r2SCAN-L predicts that a Ga-on-Hf substitution in rocksalt hafnium monocarbide (Fm-3m) (1 in 16) has a substitution energy of 5.82 eV. SevenNet-l3i5 (machine-learned potential) gives a N-on-O substitution in rocksalt cadmium(II) oxide (1 in 16) a substitution energy of 4.01 eV. HSE06 predicts that a Cu-on-Pt substitution in YPtPdIn intermetallic (F-43m) (1 in 8) has a substitution energy of 1.56 eV. HSE06 predicts that a Si-on-As substitution in lithium barium arsenide (Li₄BaAs₂) (R-3m) (1 in 14) has a substitution energy of 3.19 eV.